TmMn2O5 (Pbam): theory against experiment

Density. Calculations give 6.99 g/cm³ with r²SCAN+U and 7.05 g/cm³ with DFT (r2SCAN). Measurements give 6.9 g/cm³ (X-ray).